DFT results

Within r2SCAN+rVV10+SOC, substitutional titanium on the niobium site (14-fold site) in orthorhombic Nb3GaC [Cmcm] (1 of 18 replaced) is found to have a density of electronic states g(E) within roughly 0.4 eV on either side of the Fermi level of 0.430 states/eV per atom.